Crystal, Space group, System, Theory, Calculated band gap [eV]
(11-20) GaCuNb₄C₂ surface, P-6m2, 6.2 Å slab, hybrid DFT (HSE06), 0.00